| crystal | system | method | remark | Hf 4f7/2 BE (vs. E_vac of the adsorbate-free surface, one-point calibration to experiment) [eV] |
|---|---|---|---|---|
| fluorinated (001)-oriented m-HfO2 slab with 7.6 bridge-bonded F atoms per nm² | surface Hf atom (bonded to 4 O and 2 F, and to O of the adsorbate; 1.0 Å below the adsorbate-free surface's top heavy atom) beside intact adsorbed H2O, surface coverage 0.95 nm⁻² | PBEsol ΔSCF on r2SCAN+rVV10 geometries | its lab check passed, but had no case like this; one of several forms of this termination; the surface is metastable, as it has a lower form; its calibration, in a metal, may not carry over; less sure for a transition metal in a compound | 22.35 |